1. TaIrSi (Pnma, no. 62), electron carriers: r2SCAN+SOC (remark: The undoped crystal's own electrons and holes change the coefficient by 10 μV/K or more up to 10²¹ per cm³ at 300 K, up to 10²¹ at 600 K and up to 10²¹ at 900 K, and the second set's often at heavier doping and lower temperature too. Those values hang on the overlap, and on giving electrons and holes the same relaxation time. HSE06 gives these bands no gap) Seebeck coefficient (1e+18 cm⁻³ doping, 300 K) 0 μV K⁻¹, Seebeck coefficient (1e+19 cm⁻³ doping, 300 K) 0 μV K⁻¹, Seebeck coefficient (1e+20 cm⁻³ doping, 300 K) 0 μV K⁻¹, Seebeck coefficient (1e+21 cm⁻³ doping, 300 K) -3 μV K⁻¹
2. Sr3Sc2TeO9 (P-3m1, no. 164), electron carriers: r2SCAN+SOC Seebeck coefficient (1e+18 cm⁻³ doping, 300 K) -567 μV K⁻¹, Seebeck coefficient (1e+19 cm⁻³ doping, 300 K) -376 μV K⁻¹, Seebeck coefficient (1e+20 cm⁻³ doping, 300 K) -226 μV K⁻¹, Seebeck coefficient (1e+21 cm⁻³ doping, 300 K) -113 μV K⁻¹
3. Ba9Ge4O (I4/m, no. 87), electron carriers: HSE06+SOC Seebeck coefficient (1e+18 cm⁻³ doping, 300 K) -295 μV K⁻¹, Seebeck coefficient (1e+19 cm⁻³ doping, 300 K) -154 μV K⁻¹, Seebeck coefficient (1e+20 cm⁻³ doping, 300 K) -86 μV K⁻¹, Seebeck coefficient (1e+21 cm⁻³ doping, 300 K) -28 μV K⁻¹
4. Ca2Zr7O16 (R-3, no. 148), hole-type charge carriers: r2SCAN+SOC Seebeck coefficient (1e+18 cm⁻³ doping, 300 K) 664 μV K⁻¹, Seebeck coefficient (1e+19 cm⁻³ doping, 300 K) 466 μV K⁻¹, Seebeck coefficient (1e+20 cm⁻³ doping, 300 K) 268 μV K⁻¹, Seebeck coefficient (1e+21 cm⁻³ doping, 300 K) 79 μV K⁻¹
5. InTe-I, electron carriers: r2SCAN+SOC (remark: The undoped crystal's own electrons and holes change the coefficient by 10 μV/K or more up to 10¹⁹ per cm³ at 300 K, up to 10²⁰ at 600 K and up to 10²⁰ at 900 K, and the second set's often at heavier doping and lower temperature too. Those values hang on the overlap, and on giving electrons and holes the same relaxation time. r2SCAN can close a real gap. HSE06 gives these bands a gap of 0.15 eV) Seebeck coefficient (1e+18 cm⁻³ doping, 300 K) -57 μV K⁻¹, Seebeck coefficient (1e+19 cm⁻³ doping, 300 K) -88 μV K⁻¹, Seebeck coefficient (1e+20 cm⁻³ doping, 300 K) -86 μV K⁻¹, Seebeck coefficient (1e+21 cm⁻³ doping, 300 K) -43 μV K⁻¹
6. BaMg2O3 (Immm, no. 71), hole-type charge carriers: r2SCAN+SOC Seebeck coefficient (1e+18 cm⁻³ doping, 300 K) 524 μV K⁻¹, Seebeck coefficient (1e+19 cm⁻³ doping, 300 K) 328 μV K⁻¹, Seebeck coefficient (1e+20 cm⁻³ doping, 300 K) 153 μV K⁻¹, Seebeck coefficient (1e+21 cm⁻³ doping, 300 K) 96 μV K⁻¹
7. Sr2BiSbO6 (C2/m, no. 12), electron carriers: r2SCAN+SOC Seebeck coefficient (1e+18 cm⁻³ doping, 300 K) -435 μV K⁻¹, Seebeck coefficient (1e+19 cm⁻³ doping, 300 K) -248 μV K⁻¹, Seebeck coefficient (1e+20 cm⁻³ doping, 300 K) -106 μV K⁻¹, Seebeck coefficient (1e+21 cm⁻³ doping, 300 K) -49 μV K⁻¹
8. ordered PbZr0.75Ti0.25O3 (I4mm, no. 107), hole-type charge carriers: HSE06+SOC Seebeck coefficient (1e+18 cm⁻³ doping, 300 K) 498 μV K⁻¹, Seebeck coefficient (1e+19 cm⁻³ doping, 300 K) 301 μV K⁻¹, Seebeck coefficient (1e+20 cm⁻³ doping, 300 K) 125 μV K⁻¹, Seebeck coefficient (1e+21 cm⁻³ doping, 300 K) 33 μV K⁻¹
9. ordered Hg0.25Cd0.75Te (I-42m, no. 121), hole-type charge carriers: r2SCAN+SOC (remark: The undoped crystal's own electrons and holes change the coefficient by 10 μV/K or more up to 10¹⁸ per cm³ at 600 K and up to 10¹⁹ at 900 K, and the second set's often at heavier doping and lower temperature too. Those values hang on the gap, and on giving electrons and holes the same relaxation time. r2SCAN usually makes a gap too narrow. HSE06 gives these bands a gap of 0.87 eV) Seebeck coefficient (1e+18 cm⁻³ doping, 300 K) 458 μV K⁻¹, Seebeck coefficient (1e+19 cm⁻³ doping, 300 K) 264 μV K⁻¹, Seebeck coefficient (1e+20 cm⁻³ doping, 300 K) 101 μV K⁻¹, Seebeck coefficient (1e+21 cm⁻³ doping, 300 K) 30 μV K⁻¹
10. LiSbS2 (C2/c, no. 15), hole-type charge carriers: r2SCAN+SOC (remark: The undoped crystal's own electrons and holes change the coefficient by 10 μV/K or more up to 10¹⁸ per cm³ at 600 K and up to 10¹⁹ at 900 K, and the second set's often at heavier doping and lower temperature too. Those values hang on the gap, and on giving electrons and holes the same relaxation time. r2SCAN usually makes a gap too narrow. HSE06 gives these bands a gap of 0.92 eV) Seebeck coefficient (1e+18 cm⁻³ doping, 300 K) 342 μV K⁻¹, Seebeck coefficient (1e+19 cm⁻³ doping, 300 K) 160 μV K⁻¹, Seebeck coefficient (1e+20 cm⁻³ doping, 300 K) 49 μV K⁻¹
11. MgPtF6 (R-3), holes: HSE06+SOC (remark: The holes are so heavy that they may hop rather than move in bands, which the calculation assumes) Seebeck coefficient (1e+18 cm⁻³ doping, 300 K) 846 μV K⁻¹, Seebeck coefficient (1e+19 cm⁻³ doping, 300 K) 647 μV K⁻¹, Seebeck coefficient (1e+20 cm⁻³ doping, 300 K) 448 μV K⁻¹, Seebeck coefficient (1e+21 cm⁻³ doping, 300 K) 248 μV K⁻¹
12. Bi3SbS6 (P2_1/m, no. 11), hole-type charge carriers: r2SCAN+SOC (remark: The undoped crystal's own electrons and holes change the coefficient by 10 μV/K or more up to 10¹⁹ per cm³ at 900 K, and the second set's often at heavier doping and lower temperature too. Those values, of which some even have their sign reversed, hang on the gap, and on giving electrons and holes the same relaxation time. r2SCAN usually makes a gap too narrow. HSE06 gives these bands a gap of 1.19 eV) Seebeck coefficient (1e+18 cm⁻³ doping, 300 K) 610 μV K⁻¹, Seebeck coefficient (1e+19 cm⁻³ doping, 300 K) 412 μV K⁻¹, Seebeck coefficient (1e+20 cm⁻³ doping, 300 K) 223 μV K⁻¹, Seebeck coefficient (1e+21 cm⁻³ doping, 300 K) 82 μV K⁻¹
13. IrAsS (Pca2_1, no. 29), electron carriers: r2SCAN+SOC Seebeck coefficient (1e+18 cm⁻³ doping, 300 K) -436 μV K⁻¹, Seebeck coefficient (1e+19 cm⁻³ doping, 300 K) -243 μV K⁻¹, Seebeck coefficient (1e+20 cm⁻³ doping, 300 K) -87 μV K⁻¹, Seebeck coefficient (1e+21 cm⁻³ doping, 300 K) -23 μV K⁻¹
14. beta-FeSi2, electron carriers: r2SCAN+SOC (remark: The undoped crystal's own electrons and holes change the coefficient by 10 μV/K or more up to 10¹⁸ per cm³ at 600 K and up to 10¹⁹ at 900 K, and the second set's often at heavier doping and lower temperature too. Those values, of which some even have their sign reversed, hang on the gap, and on giving electrons and holes the same relaxation time. HSE06 gives these bands a gap of 1.60 eV) Seebeck coefficient (1e+18 cm⁻³ doping, 300 K) -749 μV K⁻¹, Seebeck coefficient (1e+19 cm⁻³ doping, 300 K) -551 μV K⁻¹, Seebeck coefficient (1e+20 cm⁻³ doping, 300 K) -353 μV K⁻¹, Seebeck coefficient (1e+21 cm⁻³ doping, 300 K) -161 μV K⁻¹
15. Mg6PdO8 (Fm-3m, no. 225), hole-type charge carriers: r2SCAN+SOC (remark: The holes are so heavy that they may hop rather than move in bands, which the calculation assumes) Seebeck coefficient (1e+18 cm⁻³ doping, 300 K) 783 μV K⁻¹, Seebeck coefficient (1e+19 cm⁻³ doping, 300 K) 585 μV K⁻¹, Seebeck coefficient (1e+20 cm⁻³ doping, 300 K) 386 μV K⁻¹, Seebeck coefficient (1e+21 cm⁻³ doping, 300 K) 188 μV K⁻¹
16. RbAu(SO4)2 (P-1, no. 2), hole-type charge carriers: HSE06+SOC Seebeck coefficient (1e+18 cm⁻³ doping, 300 K) 650 μV K⁻¹, Seebeck coefficient (1e+19 cm⁻³ doping, 300 K) 452 μV K⁻¹, Seebeck coefficient (1e+20 cm⁻³ doping, 300 K) 258 μV K⁻¹, Seebeck coefficient (1e+21 cm⁻³ doping, 300 K) 95 μV K⁻¹
17. Hf2N2Se (P6_3/mmc, no. 194), electron carriers: HSE06+SOC Seebeck coefficient (1e+18 cm⁻³ doping, 300 K) -445 μV K⁻¹, Seebeck coefficient (1e+19 cm⁻³ doping, 300 K) -252 μV K⁻¹, Seebeck coefficient (1e+20 cm⁻³ doping, 300 K) -92 μV K⁻¹, Seebeck coefficient (1e+21 cm⁻³ doping, 300 K) -23 μV K⁻¹
18. ordered Cd0.5Zn0.5Te0.75Se0.25 (C2, no. 5), hole-type charge carriers: r2SCAN+SOC Seebeck coefficient (1e+18 cm⁻³ doping, 300 K) 438 μV K⁻¹, Seebeck coefficient (1e+19 cm⁻³ doping, 300 K) 255 μV K⁻¹, Seebeck coefficient (1e+20 cm⁻³ doping, 300 K) 112 μV K⁻¹, Seebeck coefficient (1e+21 cm⁻³ doping, 300 K) 33 μV K⁻¹
19. BiSbS3 (Pnma, no. 62), hole-type charge carriers: HSE06+SOC Seebeck coefficient (1e+18 cm⁻³ doping, 300 K) 648 μV K⁻¹, Seebeck coefficient (1e+19 cm⁻³ doping, 300 K) 450 μV K⁻¹, Seebeck coefficient (1e+20 cm⁻³ doping, 300 K) 253 μV K⁻¹, Seebeck coefficient (1e+21 cm⁻³ doping, 300 K) 81 μV K⁻¹
20. CsSn2Cl5 (I4/mcm, no. 140), electron carriers: r2SCAN+SOC Seebeck coefficient (1e+18 cm⁻³ doping, 300 K) -510 μV K⁻¹, Seebeck coefficient (1e+19 cm⁻³ doping, 300 K) -312 μV K⁻¹, Seebeck coefficient (1e+20 cm⁻³ doping, 300 K) -123 μV K⁻¹, Seebeck coefficient (1e+21 cm⁻³ doping, 300 K) -81 μV K⁻¹
21. Nb3B2 (P4/mbm, no. 127), hole-type charge carriers: r2SCAN+SOC (remark: The undoped crystal's own electrons and holes change the coefficient by 10 μV/K or more up to 10²¹ per cm³ at 300 K, up to 10²¹ at 600 K and up to 10²¹ at 900 K, and the second set's often at heavier doping and lower temperature too. Those values hang on the overlap, and on giving electrons and holes the same relaxation time. r2SCAN can close a real gap) Seebeck coefficient (1e+18 cm⁻³ doping, 300 K) 5 μV K⁻¹, Seebeck coefficient (1e+19 cm⁻³ doping, 300 K) 5 μV K⁻¹, Seebeck coefficient (1e+20 cm⁻³ doping, 300 K) 5 μV K⁻¹, Seebeck coefficient (1e+21 cm⁻³ doping, 300 K) 4 μV K⁻¹
22. LiTa3O8 (C2/c), holes: r2SCAN+SOC Seebeck coefficient (1e+18 cm⁻³ doping, 300 K) 636 μV K⁻¹, Seebeck coefficient (1e+19 cm⁻³ doping, 300 K) 438 μV K⁻¹, Seebeck coefficient (1e+20 cm⁻³ doping, 300 K) 248 μV K⁻¹, Seebeck coefficient (1e+21 cm⁻³ doping, 300 K) 100 μV K⁻¹
23. PdV2O6 (C2/c), holes: HSE06+SOC Seebeck coefficient (1e+18 cm⁻³ doping, 300 K) 602 μV K⁻¹, Seebeck coefficient (1e+19 cm⁻³ doping, 300 K) 405 μV K⁻¹, Seebeck coefficient (1e+20 cm⁻³ doping, 300 K) 216 μV K⁻¹, Seebeck coefficient (1e+21 cm⁻³ doping, 300 K) 76 μV K⁻¹
24. Ba3As2P (P-62m), electrons: r2SCAN+SOC (remark: The undoped crystal's own electrons and holes change the coefficient by 10 μV/K or more up to 10¹⁸ per cm³ at 600 K and up to 10¹⁹ at 900 K, and the second set's often at heavier doping and lower temperature too. Those values hang on the gap, and on giving electrons and holes the same relaxation time. r2SCAN usually makes a gap too narrow. HSE06 gives these bands a gap of 0.91 eV) Seebeck coefficient (1e+18 cm⁻³ doping, 300 K) -398 μV K⁻¹, Seebeck coefficient (1e+19 cm⁻³ doping, 300 K) -209 μV K⁻¹, Seebeck coefficient (1e+20 cm⁻³ doping, 300 K) -74 μV K⁻¹, Seebeck coefficient (1e+21 cm⁻³ doping, 300 K) -25 μV K⁻¹
25. Hg3BeTe4 (I-42m), electrons: r2SCAN+SOC (remark: The undoped crystal's own electrons and holes change the coefficient by 10 μV/K or more up to 10¹⁸ per cm³ at 600 K and up to 10¹⁸ at 900 K, and the second set's often at heavier doping and lower temperature too. Those values hang on the gap, and on giving electrons and holes the same relaxation time. r2SCAN usually makes a gap too narrow. HSE06 gives these bands a gap of 0.60 eV) Seebeck coefficient (1e+18 cm⁻³ doping, 300 K) -112 μV K⁻¹, Seebeck coefficient (1e+19 cm⁻³ doping, 300 K) -41 μV K⁻¹
26. SrHfO3 (Imma), electrons: HSE06+SOC Seebeck coefficient (1e+18 cm⁻³ doping, 300 K) -443 μV K⁻¹, Seebeck coefficient (1e+19 cm⁻³ doping, 300 K) -250 μV K⁻¹, Seebeck coefficient (1e+20 cm⁻³ doping, 300 K) -93 μV K⁻¹, Seebeck coefficient (1e+21 cm⁻³ doping, 300 K) -37 μV K⁻¹
27. SrTe3O8 (P42/m), electrons: r2SCAN+SOC Seebeck coefficient (1e+18 cm⁻³ doping, 300 K) -538 μV K⁻¹, Seebeck coefficient (1e+19 cm⁻³ doping, 300 K) -342 μV K⁻¹, Seebeck coefficient (1e+20 cm⁻³ doping, 300 K) -163 μV K⁻¹, Seebeck coefficient (1e+21 cm⁻³ doping, 300 K) -53 μV K⁻¹
28. AgScP2S6 (P-31c, no. 163), electron carriers: r2SCAN+SOC Seebeck coefficient (1e+18 cm⁻³ doping, 300 K) -739 μV K⁻¹, Seebeck coefficient (1e+19 cm⁻³ doping, 300 K) -541 μV K⁻¹, Seebeck coefficient (1e+20 cm⁻³ doping, 300 K) -342 μV K⁻¹, Seebeck coefficient (1e+21 cm⁻³ doping, 300 K) -141 μV K⁻¹
29. HfSn2F8 (C2/m, no. 12), electron carriers: HSE06+SOC Seebeck coefficient (1e+18 cm⁻³ doping, 300 K) -648 μV K⁻¹, Seebeck coefficient (1e+19 cm⁻³ doping, 300 K) -450 μV K⁻¹, Seebeck coefficient (1e+20 cm⁻³ doping, 300 K) -254 μV K⁻¹, Seebeck coefficient (1e+21 cm⁻³ doping, 300 K) -77 μV K⁻¹
30. thortveitite-type Mg2As2O7, hole-type charge carriers: HSE06+SOC Seebeck coefficient (1e+18 cm⁻³ doping, 300 K) 626 μV K⁻¹, Seebeck coefficient (1e+19 cm⁻³ doping, 300 K) 430 μV K⁻¹, Seebeck coefficient (1e+20 cm⁻³ doping, 300 K) 245 μV K⁻¹, Seebeck coefficient (1e+21 cm⁻³ doping, 300 K) 112 μV K⁻¹
31. CaGeN2 (I-42d, no. 122), hole-type charge carriers: r2SCAN+SOC Seebeck coefficient (1e+18 cm⁻³ doping, 300 K) 508 μV K⁻¹, Seebeck coefficient (1e+19 cm⁻³ doping, 300 K) 312 μV K⁻¹, Seebeck coefficient (1e+20 cm⁻³ doping, 300 K) 136 μV K⁻¹, Seebeck coefficient (1e+21 cm⁻³ doping, 300 K) 51 μV K⁻¹
32. Sr4AsNTe (Cmcm), holes: r2SCAN+SOC (remark: The undoped crystal's own electrons and holes change the coefficient by 10 μV/K or more up to 10¹⁸ per cm³ at 600 K and up to 10¹⁹ at 900 K, and the second set's often at heavier doping and lower temperature too. Those values hang on the gap, and on giving electrons and holes the same relaxation time. r2SCAN usually makes a gap too narrow. HSE06 gives these bands a gap of 1.13 eV) Seebeck coefficient (1e+18 cm⁻³ doping, 300 K) 498 μV K⁻¹, Seebeck coefficient (1e+19 cm⁻³ doping, 300 K) 305 μV K⁻¹, Seebeck coefficient (1e+20 cm⁻³ doping, 300 K) 140 μV K⁻¹, Seebeck coefficient (1e+21 cm⁻³ doping, 300 K) 39 μV K⁻¹